Calculated properties

With PBEsol on HSE06 geometries, we obtain for a germanium-vacancy complex in diamond cubic Si in Fd-3m, No. 227 (charge +1, spin 1/2, about Cs symmetry, nucleus: Si with 3 Si at 2.34 Å, with the most spin) (remark: sensitive to the k-mesh) a Voronoi spin population of the atom of 0.391 electrons.

With r2SCAN on HSE06 geometries, we obtain for an interstitial tungsten atom in monoclinic HfO2 in P21/c, No. 14 (charge -1, spin 1/2, about C1 symmetry, nucleus: O with 3 Hf at 2.13 to 2.21 Å and 1 W at 2.14 Å, 2.14 Å from the atom with the most spin) a Voronoi spin population of the atom of 0.034 electrons.

With r2SCAN on HSE06 geometries, we obtain for a vacancy on the silicon sublattice neighboring an interstitial hydrogen atom in zinc-blende SiGe (an ordered alloy, charge 0, spin 1/2, about Cs symmetry, nucleus: Si with 4 Ge at 2.40 Å, 6.05 Å from the atom with the most spin) a Voronoi spin population of the atom of 0.017 electrons.

Calculations on a germanium dopant on a silicon site neighboring a germanium dopant on a silicon site in low quartz (SiO2) (charge -1, spin 1/2, about C1 symmetry, nucleus: Si with 4 O at 1.58 to 1.63 Å, 3.2 Å from the atom with the most spin) with HSE06 (remark: this charge is never the stable one) yield a Voronoi spin population of the atom of 0.004 electrons, a N_s↑ − N_s↓ in the atom's PAW sphere of 0.002 electrons and a PAW-sphere p spin population of the atom of 0.002 electrons.